rev-vdW-DF2 run on CH2CHCHCHO on Ir(211) finished: minimum bond length from adsorbed-species carbon to surface iridium = 2.13 Å, minimum bond length from adsorbed-species oxygen to surface iridium = 2.02 Å, maximum C-C bond length within the adsorbate = 1.45 Å, C–O bond length in the adsorbate = 1.34 Å